Simulation summary

Q: What does r2SCAN+D3(BJ) give for C22H12Se2 (#1) (remark: doubtful: the cell isn't fully relaxed)?
A: The computed energy gap is 1.36 eV.

Task: estimate the N12 result for LaBiO3 (#12) (remark: doubtful).
Answer: harmonic mean of the directional hole effective masses 3.310 m₀